| Formula | Space group | Functional | Remark | Result |
|---|---|---|---|---|
| HfZn₄ | Imma | r2SCAN | metallic, and in good metals electrons carry most of the heat | bulk modulus divided by modulus of rigidity 2.28; longitudinal sound velocity vL 4.26 km s⁻¹; sound velocity vT (shear mode) 2.24 km s⁻¹; average acoustic velocity 2.50 km s⁻¹; Debye temperature 298 K; minimum lattice contribution to the thermal conductivity 0.78 W m⁻¹ K⁻¹ |
| Cs₂TlVOF₅ | I4mm | HSE06 | - | calculated Eg 4.2 eV |